compound & symmetry & case & functional & result \\
\hline
zinc blende GaN & - & +0.8% isotropic strain within the (001) plane & GGA-PBEsol & energy relative to the unstrained cell 1.101 meV/atom; mean in-plane stress, positive in tension 2.016 GPa \\
InN & - & +1% isotropic strain within the (0001) plane & GFN1-xTB (tight binding) & energy relative to the unstrained cell 1.441 meV/atom; mean in-plane stress, positive in tension 1.299 GPa \\
Ge5SnN8 & Pm & +0.5% biaxial strain in the (100) plane & GGA-PBE & energy relative to the unstrained cell 0.561 meV/atom; mean in-plane stress, positive in tension 1.355 GPa \\
Cu2BaO2 & I41/amd & -4.5% isotropic strain within the (100) plane & CHGNet 0.3.0 (machine-learned potential) & energy relative to the unstrained cell 30.16 meV/atom; mean in-plane stress, positive in tension -6.635 GPa \\
NbLuP2I2 & Pm & +4.5% (100) biaxial strain, out-of-plane dimension fixed & PBE+D3(BJ) & energy relative to the unstrained cell 30.44 meV/atom; mean in-plane stress, positive in tension 3.866 GPa \\
Ti2NbVN4 & R3m & +3% biaxial strain in the (10-10) plane & MACE-MPA-0 (machine-learned potential) & energy relative to the unstrained cell 20.92 meV/atom; mean in-plane stress, positive in tension 11.52 GPa \\
AlGaIn2S5O & Cm & uniaxial [010] strain of -3.6%, laterally clamped & GGA-PBEsol & energy relative to the unstrained cell 11.77 meV/atom; uniaxial stress, positive in tension -5.596 GPa \\
AlBiO3 & R3m & -1.2% isotropic strain within the (0001) plane & revPBE & energy relative to the unstrained cell 3.617 meV/atom; mean in-plane stress, positive in tension -4.091 GPa \\
PbSiGe2 & P-4m2 & ε_[110] = -0.5%, uniaxial & AM05 & energy relative to the unstrained cell 0.126 meV/atom; uniaxial stress, positive in tension -0.286 GPa \\
Ni4CoSi10 & I4/m & -1% isotropic strain within the (001) plane & GFN1-xTB (tight binding) & energy relative to the unstrained cell 1.952 meV/atom; mean in-plane stress, positive in tension 1.051 GPa \\
Ni3Pd2RuSi3 & Amm2 & +3% isotropic strain within the (001) plane & SevenNet-l3i5 (machine-learned potential) & energy relative to the unstrained cell 14.40 meV/atom; mean in-plane stress, positive in tension 6.013 GPa \\
wurtzite GaAs & P63mc & ε_[11-20] = +3.6%, uniaxial & DFT-LDA & energy relative to the unstrained cell 9.971 meV/atom; uniaxial stress, positive in tension 3.841 GPa \\